Compound  System  Functional  Remark  Fermi level above the conduction band edge [eV]
Al-doped InGaZnO$_{4}$ (R3m, 25% of Zn sites substituted, 3.1×10²¹ cm⁻³)  crystal with separate Ga and Zn layers, neutral dopants in a periodic supercell, undoped r2SCAN lattice parameters, without SOC  TASK on r2SCAN geometries  not checked against measurements  1.887